First-principles data

formula & space group & system & method & remark & result \\
\hline
PdPtSi2S6 & Cm & - & rev-vdW-DF2 & - & enthalpy of formation -0.6 eV per atom \\
sodium lanthanum titanate (NaLaTi$_{2}$O$_{6}$) & P4/mmm & -0.8% uniaxial strain along [110] & DFT (PBEsol) & - & calculated E$_{g}$ (direct) 2.168 eV \\
Mo$_{3}$Cd & Pm-3n & - & HSE06 hybrid DFT & - & density of states within about 0.2 eV of the Fermi energy 0.488 states/eV per atom \\
Pb6SSeTe4 & Cm & -3% biaxial strain in the (100) plane & HSE06 hybrid DFT & - & d$_{max}$ from Se to its first coordination shell 3.421 Å; strain along the (100) plane normal 1.657 % \\
Rb2Al2Se3S & P1 & at 3 GPa & HSE06 hybrid DFT & - & calculated E$_{gap}$ 4.1 eV \\
Ba$_{2}$PtNiSe$_{6}$ & Fm-3m & - & WC & doubtful: it includes the strain energy of another functional's geometry & enthalpy of formation -0.8 eV per atom \\
ZrTi$_{2}$Pt$_{3}$Si$_{3}$ & P3m1 & -1% biaxial strain in the (0001) plane & HSE06 hybrid DFT & doubtful: the result may have an error that comes from the set-up or the analysis & electron effective mass m* 0.72 m_0 \\
Mg6TiO8 & Fm-3m & - & PBEsol+U & - & volume per atom 10 Å³ per atom \\
Ba$_{2}$SrNb$_{3}$O$_{9}$ & Cmmm & - & SCAN & - & density of states within about 0.4 eV of the Fermi energy 0.241 states/eV per atom \\
In4NP2As & Pm & -3% biaxial strain in the (100) plane, other dimensions held & r2SCAN meta-GGA & - & mean distance to the closest neighbouring atom 2.334 Å; minimum distance from As to its nearest neighbors 2.564 Å; d$_{max}$ from As to its first coordination shell 2.611 Å \\
Fe$_{3}$As & Pm-3m & - & optB88-vdW & - & magnetic moment per atom 1.9 μB/atom \\
CdHg$_{3}$Se$_{2}$Te$_{2}$ & R3m & at 2 GPa & r2SCAN meta-GGA & - & a-axis lattice constant 4.447 Å; lattice parameter c 43.47 Å; D$_{calc}$ 7.544 g/cc; mean distance to the closest neighbouring atom 2.702 Å; average of the 4 shortest interatomic distances from the Hg site 2.730 Å \\
W$_{2}$NbGe$_{2}$ & P4/mbm & - & r2SCAN meta-GGA & - & density of states within about 0.2 eV of the Fermi energy 0.719 states/eV per atom \\
Na$_{4}$CsH$_{5}$ & R-3m & - & PET-MAD-S 1.6 (machine-learned potential) & - & lowest q = 0 optical phonon frequency ν$_{opt}$ (minus sign if imaginary) 49.23 cm^-1 \\
NbRu$_{4}$Ge$_{3}$ & I4/mmm & - & RPA@PBEsol & doubtful: it includes the strain energy of another functional's geometry & enthalpy of formation -0.3 eV per atom \\
TiIrCoAl & F-43m & - & r2SCAN meta-GGA & - & density of states within about 0.2 eV of the Fermi energy 0.269 states/eV per atom; average electron speed at the Fermi level 4.665 10⁵ m/s; spin polarization ratio near the Fermi energy 99.89 %; Hill shear modulus 107.3 GPa; E$_{VRH}$ 274.9 GPa; C$_{11}$ 308.0 GPa \\
ScCr$_{2}$AlO$_{6}$ & R3 & - & MGGAC & - & max. atomic spin moment m$_{s}$ 2.870 μ_B \\
Sr$_{2}$CaMgCl$_{8}$ & Cmmm & +2% biaxial strain in the (100) plane, other dimensions held & TM & - & strain energy 5.312 meV/atom; mean in-plane stress (negative in compression) 1.575 GPa \\
Sn2As2Se5 & P-3m1 & P-3m1 order with 14% unlike pairs & rev-vdW-DF2 & - & energy per atom referenced to the P-3m1-ordered phase with 29% unlike pairs 11.28 meV/atom \\
C$_{7}$H$_{6}$FN$_{3}$O$_{4}$S$_{2}$ & P1 & +2.4% biaxial strain in the (001) plane, other dimensions held & rVV10 & - & calculated E$_{g}$ (direct) 3.466 eV \\
Pt$_{2}$Si$_{3}$ & P-3m1 & on the lattice of Pt2Al3 & r2SCAN meta-GGA & - & density of states within about 0.2 eV of the Fermi energy 0.416 states/eV per atom \\
In$_{3}$GaAl$_{2}$P$_{6}$ & C222 & - & AM05 & doubtful & electron effective mass m* 0.17 m_0 \\
Pt$_{2}$Ni$_{3}$Pb$_{4}$ & P3m1 & - & r²SCAN-L & - & density of states within about 0.2 eV of the Fermi energy 0.555 states/eV per atom \\
Rh7Ag & Fm-3m & -2.4% biaxial strain in the (001) plane & HSE06 hybrid DFT & - & volume per atom 14 Å³ per atom \\
CoPtNi3Al3 & P4mm & - & DFT (PBEsol) & - & enthalpy of formation -0.5 eV per atom \\
V$_{11}$Cu & Immm & - & WC & doubtful: the average over energy may be far from the value at the Fermi level itself, and can even change the other way & density of states within about 0.4 eV of the Fermi energy 1.272 states/eV per atom \\
Zr$_{2}$WGe$_{2}$ & P4/mbm & - & vdW-DF3-opt1 & - & density of states within about 0.2 eV of the Fermi energy 0.300 states/eV per atom \\
MnRh$_{4}$Au & P-1 & - & r2SCAN meta-GGA & - & magnetic moment per atom 0.0 μB/atom \\
Gd$_{2}$CN$_{2}$O$_{2}$ & P-3m1 & +1.6% biaxial strain in the (0001) plane & DFT (PBEsol) & - & volume per atom 15 Å³ per atom \\
Na$_{2}$SrSe$_{2}$ & P-3m1 & +1% biaxial strain in the (11-20) plane & r2SCAN meta-GGA & - & calculated E$_{g}$ (direct) 2.977 eV \\
RbIBr$_{6}$ & R-3m & - & r2SCAN meta-GGA & - & calculated E$_{g}$ (direct) 0.998 eV \\
IrCu$_{3}$Al$_{6}$ & P3m1 & - & r²SCAN-L & - & volume per atom 15 Å³ per atom \\